{"compound": "monoclinic SiGe5C4", "space_group": "Cm, monoclinic", "method": "PET-OMAD-S (machine-learned potential)", "remark": "doubtful: the cell and its end members may not have kept one structure", "ΔH_mix relative to Si3C2 (Cm) and Ge3C2 (Cm) [meV/atom]": 53.34}